DFT results

r²SCAN run on MoNb4 in I4/m, (1 1 0) surface plane, 20.6-Å-thick slab finished: surface energy = 2.51 J/m2
HISS run on In5N2P2Sb in I-4m2, (100) surface, 7.8 Å film (remark: doubtful: it includes the strain energy of another functional's geometry) finished: surface energy = 0.54 J/m2
r²SCAN run on N5OZr6 in C2/m, (0 1 0) surface plane, 9.7-Å-thick slab finished: surface energy = 2.99 J/m2
PBEsol run on V2CrB6 in P6/mmm, (10-10) surface, 17.8 Å film finished: surface energy = 3.42 J/m2
PBEsol run on Co5FeGa6 in Immm, (0 0 1) surface plane, 18.1-Å-thick slab finished: surface energy = 1.89 J/m2
HISS run on Ag5Au in P4/mmm, (1 1 0) surface plane, 6.1-Å-thick slab (remark: doubtful: it includes the strain energy of another functional's geometry) finished: surface energy = 0.90 J/m2
r²SCAN run on Ga3Al2N2As3 in R3m, (11-20) surface, 3.7 Å film finished: surface energy = 0.15 J/m2
r2SCAN+rVV10 run on C2GaInV4 in P-6m2, (11-20) surface plane, 4.4-Å-thick slab (remark: doubtful: it includes the strain energy of another functional's geometry) finished: surface energy = 2.57 J/m2
MS-PBEl run on LaCo4B4 in P42/n, (001) surface, 3.8 Å film (remark: doubtful: it includes the strain energy of another functional's geometry) finished: surface energy = 2.62 J/m2
HSE06 run on CoSi in Pnma, (1 0 0) surface plane, 5.3-Å-thick slab (remark: doubtful: it includes the strain energy of another functional's geometry) finished: surface energy = 2.21 J/m2
HSE06 run on Ba4BiOP in I4mm, (1 0 0) surface plane, 10.2-Å-thick slab (remark: doubtful: it includes the strain energy of another functional's geometry) finished: surface energy = 0.44 J/m2
r²SCAN run on AlInSi2Sr3 in Imm2, (0 1 0) surface plane, 7.2-Å-thick slab finished: surface energy = 0.89 J/m2